Calculated properties

| Compound | Symmetry | Case | Theory | Remark | Result |
|---|---|---|---|---|---|
| orthorhombic Ga<sub>3</sub>AlP<sub>2</sub>As<sub>2</sub> | Pmm2 | uniaxial strain ∥ [001]: -1% | DFT (PBE) | - | theoretical band gap 1.12 eV |
| HfZrN2 | P4/mmm | - | revPBE | - | elastic constant C13 108.2 GPa; elastic constant C33 514.5 GPa; elastic constant C44 113.3 GPa; Poisson's ratio (Hill average) 0.251; longitudinal speed of sound in a polycrystal 6.532 km/s; transverse speed of sound in a polycrystal 3.765 km/s |
| monoclinic RhPt<sub>2</sub>Pd<sub>2</sub>Au<sub>3</sub> | P2/m | (001) in-plane biaxial strain of -2% | DFT (PBE) | - | longest distance from Au to its first shell of neighbours 2.945 Å; strain normal to the (001) plane 2.168 % |
| tetragonal B<sub>2</sub>AsN | P-4m2 | - | DFT (PBE) | - | volume 9.7 Å³/atom |
| orthorhombic In<sub>3</sub>Ga<sub>2</sub>P<sub>3</sub>As<sub>2</sub> | Imm2 | - | DFT-LDA | - | volume 23.6 Å³/atom |
| trigonal ScTaFe<sub>4</sub> | P-3m1 | - | DFT (PBE) | - | volume 13.6 Å³/atom |
| Ca4Sc2Mn2O11 | P4/mmm | on the lattice of Ca4Al2Mn2O11 | DFT (r2SCAN) | - | largest spin moment on one atom 2.326 μB |
| trigonal Ge<sub>2</sub>SbGaTe<sub>5</sub> | P3m1 | (0001) in-plane biaxial strain of +3% | DFT-LDA | doubtful | density of states within about 0.2 eV of the Fermi level 0.223 states/eV per atom |
| monoclinic ordered InP<sub>0.375</sub>As<sub>0.625</sub> | Pm | ordering with Pm symmetry, 46% of pairs unlike | GFN1-xTB (tight binding) | - | volume 27.4 Å³/atom |
| monoclinic HfWO<sub>4</sub> | Pc | - | PET-OMat-S (machine-learned potential) | - | bulk modulus 179 GPa |
| BaSrTi2O6 | Pmm2 | at 3 GPa | DFT (r2SCAN) | - | lattice constant a 3.934 Å; lattice constant b 7.864 Å; lattice constant c 3.944 Å; density 5.671 g/cm³; mean distance to the nearest neighbour 2.100 Å |
| tetragonal ordered Hf<sub>0.25</sub>Zr<sub>0.75</sub>O<sub>2</sub> | P-4m2 | (001) in-plane biaxial strain of +3%, no out-of-plane cell relaxation | DFT (PBE) | - | theoretical band gap 3.61 eV |